DFT results

1. inverse perovskite Sr3GeO (Pnma), (100) facet, 14.2 Å film: HSE06 surface energy 0.59 J/m²
2. K5PdO2Br (P4/mmm), Cs substituting for K (10-fold site), 1 in 20: mTASK calculated widest gap near the Fermi level 2.260 eV, calculated gap between filled and empty levels 2.260 eV